formula  system  functional  average relative displacement of anions and cations on polarization reversal [Å]  effective charge of an anion over its travel [e]
Pca2_1 ZrO2:(Gd,Ce) with 6.25% Gd and 3.12% Ce on the cation sublattice and 1.56% charge-compensating V_O on the O sublattice  stress-free cell, one SQS of composition Zr29Gd2CeO63, uniform +P to -P reversal, polar ↔ spacer layers  r²SCAN+rVV10  0.496  -1.97
wurtzite AlN with In on 25% of the cation sites, with the dopants confined to every second basal plane  stress-free, Al36In12N48 cell, uniform polarization reversal through the layered hexagonal structure  r²SCAN+rVV10  1.273  -2.96